First-principles data

| Crystal | Symmetry | System | Theory | Remark | Result |
|---|---|---|---|---|---|
| dicesium selenide (Cs2Se) | P63/mmc, hexagonal | at 2 GPa | rVV10 | - | electron band mass 0.31 mₑ |
| O6 Ru1 Sn1 Sr2 | I4/m, tetragonal | +1% biaxial strain in the (100) plane, other dimensions held | BLYP | not the ground state | near-Fermi-level density of states (DOS, window half-width ≈ 0.2 eV) 0.421 states/eV per atom; spin polarization near the Fermi level -99.19 %; largest local spin magnetic moment μ_spin 1.365 μ_B |
| Al3 Ru1 Ta4 | Im-3m, cubic | - | GGA-PBE | - | volume per atom 16.4 A^3/atom |
| Be1 Lu2 P2 S1 | P-6m2, hexagonal | - | r2SCAN meta-GGA | - | E_f -1.19 eV per atom |
| Hg1 S4 Zn3 | P3m1, trigonal | - | GGA-PBE | - | elastic stiffness constant C33 125.8 GPa; elastic stiffness constant C44 22.87 GPa; Poisson's ratio νH in the Hill approximation 0.316; polycrystalline P-wave velocity 4.420 km s⁻¹; S-wave velocity of the polycrystalline material 2.292 km s⁻¹; Debye temperature from elastic wave velocities 273.6 K |
| rock-salt vanadium monohydride | - | - | r2SCAN meta-GGA | doubtful: the cell is unstable against strain in DFT | elastic stiffness constant C11 110.7 GPa; elastic stiffness constant C12 262.8 GPa; elastic stiffness constant C44 -110.8 GPa |
| K1 La1 S4 Si1 | P21/m, monoclinic | -1.2% biaxial strain in the (001) plane | vdW-DF-C09 | - | volume per atom 24.0 A^3/atom |
| Ge1 Se2 Sn1 | Pmc21, orthorhombic | -3% uniaxial strain along [100] | rVV10 | - | E_strain 3.444 meV per atom; uniaxial stress (tension positive) -1.375 GPa |